Calculated properties

Crystal; Space group; Functional; Result
CaLaCuAsP; Cm; r²SCAN; cell volume per atom 25.0 A^3/atom
RbGeBi; P63mc; r²SCAN; "density ρ 5.591 g/cm³; average nearest-neighbour interatomic distance 3.081 Å; cell parameter a 4.314 Å; cell length c 13.53 Å; ⟨d⟩ from the Ge site to its 3 NNs 2.834 Å"